First-principles data

At the HSE06 level, Mg4Fe2TiO8 (No. 139) shows a calculated band gap of 2.45 eV.